Computed values

With transition-state theory on r2SCAN+rVV10, we obtain for the reaction RuO4 → RuO4* (in which the surface's Si-N bond parts) at a full inhibitor layer of acetylacetone (enol) (bound by Hacac + NH2* → C5H7O2* + NH3; 3.4 per nm²) on amorphous Si3N4 surface with 4.3 NH2 nm⁻² and 4.3 NH nm⁻² (1.16 nm² cell, gas at 10 Pa) (remark: not checked against measurements; from a constrained structure, not a true saddle; its edge-sharing tetrahedra may be unusually reactive; one patch of a glass that a learned potential made; the final products' energy is unknown; the slab has a lower form; with estimated vibrations) a log10 of the site-normalised net rate (s⁻¹) at 150 °C, parallel reactions not considered of -27.5, a log10 of the site-normalised net rate (s⁻¹) at 250 °C, parallel reactions not considered of -22.1 and a log10 of the site-normalised net rate (s⁻¹) at 350 °C, parallel reactions not considered of -18.4.
Calculations on an H atom (neighbours In at 1.87 Å (which has 5 O), In at 1.91 Å (5 O); nearest O at 2.65 and 2.77 Å) at interstitial H (charge -1; as H on metal; nearest metals In at 1.9 Å, In at 1.9 Å, Zn at 3.5 Å, Zn at 3.5 Å and In at 3.6 Å) in amorphous InGaZnO_x (In/Ga/Zn molar ratio 4/2/3) with HSE06 on r2SCAN geometries (remark: such values missed their lab check, which had only other elements; a learned potential made the glass; usually not the lowest form at this charge; includes a lasting rearrangement of the glass) yield a NQCC C_Q for ²H of 0.071 MHz and an electric field gradient asymmetry parameter of 0.13.
Calculations on the gas-phase reaction [AlCl2(NEtMe)]2 → 2 AlCl2(NEtMe) with ωB97M(2)//PBE0-D3(BJ) (remark: not checked against measurements) yield a dissociation enthalpy at 298 K of 279.6 kJ mol⁻¹.
Calculations on the N dopant at the O site of amorphous In-Ga-O with cation ratio In:Ga = 1:2 (mean over 4 sites with 2 In + 1 Ga around the replaced O) with HSE06 (remark: a learned potential made the glass; not checked against measurements, and a related check on crystals missed; a single hole may be bound too weakly) yield an effective electron correlation energy (U) of 0.23 eV.
With r2SCAN+rVV10, we obtain for K adatom on freestanding 1H-MoS2 (monolayer) with a triple S-column vacancy around one ring (remark: not checked against measurements) a penetration barrier through the sheet from the landing site of 5.18 eV.
Calculations on an O atom (bonded to 1 In, 1 Ga and 2 Zn; 3.22 Å from the defect) at an O vacancy (charge +2; the missing O was bonded to 2 In, 1 Ga and 1 Zn; nearest metals Zn at 2.1 Å, In at 2.4 Å, Ga at 2.5 Å, In at 2.7 Å and Zn at 3.3 Å) in amorphous InGaZnO_x (In/Ga/Zn molar ratio 3/1/1) with r²SCAN (remark: such values missed their lab check; a learned potential made the glass; includes a lasting rearrangement of the glass) yield a ¹⁷O QCC (C_Q) of -1.13 MHz and an electric field gradient asymmetry parameter of 0.38.
With PBE0-D3(BJ)//ωB97X-D3(BJ), we obtain for gaseous IrCp(C2H4)(CO) (name: carbonyl(cyclopentadienyl)(ethylene)iridium) (remark: not checked against measurements; the ion is at best metastable) a vertical detachment energy of the anion of 0.76 eV.
With r2SCAN+rVV10, we obtain for wurtzite AlN with Sr on 25% of the cation sites and Hf on 25% of the cation sites (stress-free, one quasi-random Al24Sr12Hf12N48 cell) an ECN of N of 3.0 and an average bond length of N of 1.961 Å.
With rev-vdW-DF2, we obtain for an ordered monolayer of the thiol C2H6S (R-SH → RS* + ½ H2, R = ethyl) on bare W(110) substrate (4.72 molecules per nm², 1 per cell) (remark: this kind of calculation missed its lab check; such changes were mostly too negative) a work function change upon coating of -2.11 eV.
With ωB97X-D3(BJ), we obtain for gaseous CoBr(CO)2⁺ (quartet, cation of: bromodicarbonylcobalt) a ZPE correction of 0.428 eV, a lowest harmonic vibrational frequency of 36 cm⁻¹ and a highest normal-mode frequency (harmonic) of 2353 cm⁻¹.
With scalar-relativistic Hartree-Fock, we obtain for the Li + C system (two neutral atoms in free space) (lowest electronic state found, relative to the separate atoms) (remark: not checked against measurements) an interaction energy at a separation of 0.05 Å of 3909.8 eV, an interaction energy at a separation of 0.07 Å of 2531.1 eV, an interaction energy at a separation of 0.1 Å of 1553.5 eV, an interaction energy at a separation of 0.125 Å of 1125.0 eV, an interaction energy at a separation of 0.15 Å of 852.1 eV and an interaction energy at a separation of 0.2 Å of 527.5 eV.
With ωB97M-V/SMD//B3LYP-D4, we obtain for the fourth transition state in the aqueous cleavage of the Si-N bond of Si(OH)3-NHCH3 (a cluster model of SiCN) by F⁻ (3 further explicit waters, etchant at 1 mol/L, associative path; at this point: Si-N breaks) a Si–N(leaving group) Wiberg bond index of 0.15, an IAO partial charge of the central Si of 1.90 e and a partial charge on the leaving nitrogen from intrinsic atomic orbital analysis of -0.66 e.
With r2SCAN-D4//ωB97X-D3(BJ), we obtain for the gas-phase dissociation Zr(MeCp)Me(OMe) → Zr(MeCp)Me + OCH3 (remark: not checked against measurements) a bond dissociation energy at 0 K of 4.90 eV.
With CCSD(T)//ωB97X-D3(BJ), we obtain for the gas-phase electron-impact dissociative ionization e + PFCl → PCl⁺ + F + 2e (remark: not checked against measurements) a thermodynamic threshold energy at 0 K of 13.96 eV.
Calculations on the reaction Zn(Me-amd)* → Zn* + Me-amd* on Ni(111) (Me-amd: N,N'-dimethylacetamidinate) with harmonic transition-state theory on r2SCAN+rVV10//rev-vdW-DF2 (remark: the same calculation in rev-vdW-DF2 missed its lab check on barriers) yield a lg(k_fwd/s⁻¹) at 200 °C of 10.6, a lg(k_fwd/s⁻¹) at 300 °C of 10.8, a lg(k_fwd/s⁻¹) at 400 °C of 10.9 and a log10 k_b (s⁻¹ per site, unit coverages) at 300 °C of 6.9.
With HISS, we obtain for interstitial N2 in amorphous In-Zn-O (In:Zn = 1:2) (mean over sites beside voids, Fermi level at the conduction band minimum, against N2 gas) (remark: a learned potential made the glass; not checked against measurements; without dispersion) a formation energy of the defect in the 0 charge state of 1.53 eV.
Calculations on CCHCHCCCHCC* dissociation into CCHCHCCCHC* and C* on Ir(211) with harmonic transition-state theory on RPBE//rev-vdW-DF2 yield a lg(k_fwd/s⁻¹) at 200 °C of -0.6, a lg(k_fwd/s⁻¹) at 300 °C of 1.9, a lg(k_fwd/s⁻¹) at 400 °C of 3.6 and a log10 k_b (s⁻¹ per site, unit coverages) at 300 °C of 1.4.
Calculations on a Co_i center in 4H-SiC (#186) (net spin 1 μB at charge 0 and 0 μB at charge -1) with r²SCAN (remark: one charge is never the lowest (negative U)) yield a ΔQ (0/-1) of 0.81 amu^½ Å and a max. atomic displacement, 0/-1 of 0.06 Å.
With r2SCAN+rVV10, we obtain for wurtzite AlN alloyed with In and Lu at 4.17% and 4.17% of the cation sites, respectively (stress-free, one quasi-random Al44In2Lu2N48 cell) (remark: not checked against measurements) an a-axis length of 3.147 Å and a lattice parameter c of 5.023 Å.
With r2SCAN+rVV10, we obtain for a surface Si atom (bonded to H and 2 Si, and to C of the adsorbate; 1.4 Å below the adsorbate-free surface's top heavy atom) beside reacted hexafluoroacetylacetone (enol) (inserted into a surface Si-Si bond) on (2×1)-reconstructed Si(100) surface with one Si–OH and one Si–H per dimer, all Si–OH on the same side of the row (coverage 0.85 per nm²) (remark: other products may be lower) a length of the Si–H bond of 1.49 Å, a silicon–silicon bond length of 2.36 Å and an interatomic distance of the Si-C bond (substrate to adsorbate) of 1.97 Å.
With RPBE + harmonic transition-state theory on rescaled r2SCAN geometries and vibrations, we obtain for S migration by the interstitial mechanism in Rh (Fm-3m) (under 1 bar of S2, as if the solution stayed dilute and no compound formed) (remark: not checked against measurements; the small cell strains the saddle, raising its energy) a log10 permeability in atoms/(m·s) at 100 °C of -24.7, a log10 permeability in atoms/(m·s) at 400 °C of -6.0 and a log10 permeability in atoms/(m·s) at 800 °C of 2.8.
With r2SCAN + Kubo-Greenwood on PBEsol geometries, we obtain for vacancies created by randomly removing Ti atoms in Ti3Al (#194) (6.2 per 100 lattice sites, or 8% of the Ti sites, atoms at rest, averaged over directions) (remark: not checked against measurements; unreliable and perhaps mostly an artifact, as the method gives even the perfect crystal a sizable resistivity; the host has few or slow carriers, so it may be off severalfold) an electrical resistivity in the T → 0 limit of 191 μΩ cm and a ρ_res/c (c = defect concentration) of 31 μΩ cm per % of sites.
With PBEsol (partly with r2SCAN force constants) + T-matrix and Boltzmann transport, we obtain for a Co_In center in ZnInGaO4 (#160) (ordered model, neutral, averaged over directions) (remark: the same calculation in r2SCAN missed its lab check; the real, disordered material conducts heat much less well) a defect concentration for a 10% reduction in lattice thermal conductivity at 300 K of 1.4e+20 per cm³.
Calculations on CaHfO3 (perovskite) ((110) film at 0% biaxial strain, space group P-1, pseudocubic axes a ≤ b) with PBEsol on r2SCAN+rVV10 geometries (remark: not checked against measurements) yield a mean Z*_aa(O) of -2.64 e, a ⟨Z*_bb⟩ of O of -2.70 e and a mean cc component of the Born effective charge tensor of O of -2.70 e.